Simulation summary

r²SCAN run on Hf2Mn3Co (R-3m) finished: nearest neighbours (Mn–Co) = 2.50 Å, nearest neighbours (Hf–Mn) = 2.92 Å
r²SCAN+rVV10 run on Li(H2Se)(SeH) (C2/m) finished: energy of formation = -0.33 eV/atom